Computed values

With r²SCAN+rVV10, we obtain for VBSeS3 (P-1) a largest atomic moment of 1.33 μB, a magnetisation of 0.00 T and a lead of parallel spins over the best other order of -2 meV per magnetic atom. With r²SCAN+rVV10, we obtain for Cr2SiBi (P-1) a largest atomic moment of 3.05 μB, a magnetisation of 0.01 T and a size of the spin polarisation at Fermi level of 2 %. With DFT (r2SCAN), we obtain for FePdAl2 (P4/mmm) a largest atomic moment of 1.38 μB, a magnetisation of 0.00 T, a size of the spin polarisation at Fermi level of 0.00 % and a lead of parallel spins over the best other order of -228.8 meV per magnetic atom. With DFT (r2SCAN), we obtain for Ca4Y2Mn3Al9 (P-3m1) a largest atomic moment of 3.98 μB, a magnetisation of 0.00 T, a size of the spin polarisation at Fermi level of 0.00 % and a lead of parallel spins over the best other order of -136 meV per magnetic atom. With DFT (r2SCAN), we obtain for Y9C (P63/mmc) (remark: the magnetic order is undecided) a largest atomic moment of 0.34 μB and a lead of parallel spins over the best other order of 0.0 meV per magnetic atom. Calculations on Mg3Fe2PdO4(BO3)2 (Pbam) with r²SCAN+U yield a largest atomic moment of 3.98 μB, a magnetisation of 0.00 T and a lead of parallel spins over the best other order of -5 meV per magnetic atom. With DFT (r2SCAN), we obtain for MgTiNb2 (P4/nmm) (remark: the magnetic order is undecided) a largest atomic moment of 0.60 μB, a magnetisation of 0.01 T, a size of the spin polarisation at Fermi level of 1 % and a lead of parallel spins over the best other order of -1 meV per magnetic atom. With r²SCAN+U, we obtain for BaVO3 (I4/mcm) a largest atomic moment of 0.78 μB, a magnetisation of 0.00 T and a lead of parallel spins over the best other order of -13 meV per magnetic atom.